| crystal | case | method | remark | result |
|---|---|---|---|---|
| bare monoclinic HfO2(-111) | band of the symmetric Mo-F stretch of F bonded to Mo (one mode per cell) at the reacting site after the step MoF6 → MoF5* + F*, 1.3 nm² cell | r2SCAN+rVV10 | other bonds also changed, which the equation doesn't show; the product may have lower forms | average length of the bonds undergoing the stretching vibration 1.845 Å; Cartesian spring constant between the bonded atoms along the internuclear axis 23.3 eV/Å² |
| low-cristobalite SiO2(101) (single-silanol coverage: 4.9 nm⁻²) | band of the Si-O stretch of OH bonded to Si (mixed with the motion of the slab's own bonds; the higher in wavenumber of 2 such; one mode per cell) at the reacting site before the step O-HfCl3* + O → O-HfOCl2* + Cl (earlier: HfCl4 binds at O-H and loses Cl as HCl), lateral cell size 1.6 nm² | r2SCAN+rVV10 | - | average length of the bonds undergoing the stretching vibration 1.612 Å; Cartesian spring constant between the bonded atoms along the internuclear axis 29.4 eV/Å²; band composition (share of the assigned motion) 74 % |
| clean Ge(001)-(2×1) surface | band of the antisymmetric Si-Cl stretch of Cl bonded to Si (mixed with the bend of GeH bonded to three Ge; 2 modes per cell) at the reacting site after the step SiH2Cl2(g) → SiHCl2* + H* (at the two atoms of one dimer (bare Ge and bare Ge)), lateral cell size 2.6 nm² | r2SCAN+rVV10 | the product may have lower forms | average length of the bonds undergoing the stretching vibration 2.055 Å; Cartesian spring constant between the bonded atoms along the internuclear axis 14.5 eV/Å²; band composition (share of the assigned motion) 50 % |
| bare Ru(0001) | band of the antisymmetric C-H stretch of CH3 bonded to three Ru (4 modes per cell) at the reacting site before the step AlMe2* → AlMe* + Me* (earlier: AlMe3 monomer dissociates at its bond to Me), 1.0 nm² cell | rev-vdW-DF2 | one Me had left the Al atom beforehand, which the equation doesn't show; other bonds also changed, which the equation doesn't show | average length of the bonds undergoing the stretching vibration 1.126 Å |